According to r2SCAN, TlHP₂O₇ in P2₁/c, no. 14 has an effective electron mass at 13° to the ab-plane normal of 0.50 mₑ, an electron effective mass along b of 0.51 mₑ and an electron mass 13° off the a-axis of 0.74 mₑ.
At the r2SCAN level, CaFeOS in P63mc shows a mn* parallel to the (001) plane of 1.0 mₑ and a conduction-band effective mass along c of 2.4 mₑ.
According to r2SCAN, NaLiN₂O₆ in C2/c, no. 15 has a conduction-band effective mass 17° off the bc-plane normal of 1.4 mₑ, an electron effective mass along b of 2.3 mₑ and an effective mass of electrons at an angle of 17° to the crystallographic c axis of 7.2 mₑ.
At the r2SCAN level, Na3As-type lithium phosphide shows a mn* parallel to the (001) plane of 0.37 mₑ and a conduction-band effective mass along c of 0.25 mₑ.
At the r2SCAN level, IrLiRb₂H₆ in P3̄m1, no. 164 shows a mn* parallel to the (001) plane of 1.2 mₑ and a conduction-band effective mass along c of 1.1 mₑ.
According to r2SCAN+U, RuCoF₆ in P1, no. 1 has an effective mass of electrons at an angle of 7° to [111] of 21 mₑ and an effective mass of electrons at an angle of 25° to [011̄] of 39 mₑ.
At the r2SCAN level, ThMgSe₃ in Cmcm, no. 63 shows a conduction-band effective mass along c of 1.0 mₑ, an electron mass parallel to the a-axis of 1.0 mₑ and an electron effective mass along b of 1.8 mₑ.
At the r2SCAN+rVV10 level, Rb₅Br₄F in I4, no. 79 shows a mn* parallel to the (001) plane of 0.41 mₑ and a conduction-band effective mass along c of 0.39 mₑ.
At the r2SCAN+rVV10 level, ULa₂Se₅ in Pnma, no. 62 shows an electron effective mass along b of 1.1 mₑ, an electron mass parallel to the a-axis of 2.9 mₑ and a conduction-band effective mass along c of 3.8 mₑ.
According to r2SCAN+U, Cr2F5 in C2/c has a conduction-band effective mass 25° off the bc-plane normal of 0.68 mₑ and an electron effective mass along b of 43 mₑ.
At the r2SCAN level, WNa₄O₅ in P1̄, no. 2 shows an effective electron mass at 20° to the ab-plane normal of 2.5 mₑ, an electron mass 14° off the a-axis of 5.9 mₑ and a me* at 14° from the (010) plane normal of 11 mₑ.
According to r2SCAN, GaAlO3 in Pna21 has a conduction-band effective mass along c of 0.34 mₑ, an electron mass parallel to the a-axis of 0.34 mₑ and an electron effective mass along b of 0.34 mₑ.
At the r2SCAN level, IrLaSbO₆ in P312, no. 149 shows a mn* parallel to the (001) plane of 6.3 mₑ and a conduction-band effective mass along c of 8.7 mₑ.
At the r2SCAN level, potassium tetrahydroborate (KBH₄) in P4₂/nmc, no. 137 shows a mn* parallel to the (001) plane of 0.68 mₑ and a conduction-band effective mass along c of 0.62 mₑ.
According to r2SCAN, Mg2TaNi3Sb3 in Cc has an effective mass of electrons at an angle of 14° to the crystallographic c axis of 0.77 mₑ, a conduction-band effective mass 14° off the bc-plane normal of 0.98 mₑ and an electron effective mass along b of 1.0 mₑ.
According to r2SCAN+rVV10, C14H14O2Se in P-1 has a me* at 8° from b of 1.1 mₑ, an effective mass of electrons at an angle of 19° to [101] of 8.1 mₑ and an effective mass of electrons at an angle of 28° to [101̄] of 14 mₑ.